Computed values

* AlN [No. 186], I1-type BSF on (0001), free-electron density of 2×10²⁰ /cm³: PBEsol on r²SCAN geometries (remark: not checked against measurements) fault energy 84.9 mJ/m²
* AlSb [F-43m], antiphase boundary on (110), with 10×10²⁰ free electrons per cm³: PBEsol on r²SCAN geometries (remark: not checked against measurements) fault energy 363 mJ/m²
* ZnTe [F-43m], coherent twin boundary on (111), a rotation twin, with 10×10²⁰ free holes per cm³: HSE06 on r²SCAN geometries (remark: not checked against measurements; the cell has little or no gap) fault energy 8.6 mJ/m²
* SiC [No. 186], (0001) 4SSF(4,4), polytype 4H (Ramsdell), Zhdanov stacking sequence running towards the Si face: HSE06 on r²SCAN geometries (remark: not checked against measurements) fault energy 7.2 mJ/m²
* InP [No. 216], (111) coherent twin boundary, rotation twin, hole density of 2×10²⁰ /cm³ in the valence band: PBEsol on r²SCAN geometries (remark: not checked against measurements) fault energy 9.1 mJ/m²
* GaP [P63mc], inversion domain boundary of Holt's type on (10-10), after sliding sideways from the ideal structure: PBEsol on r²SCAN geometries (remark: not checked against measurements) fault energy 473 mJ/m²
* Zr [No. 194], (10-11) coherent twin boundary: LDA on r²SCAN geometries (remark: not checked against measurements) fault energy 92.8 mJ/m²
* Pd [Fm-3m], coherent twin boundary on (111), under 3% compressive strain along the plane's normal, counting the work against that constant stress: PBEsol on r²SCAN geometries (remark: not checked against measurements) fault energy 99.4 mJ/m²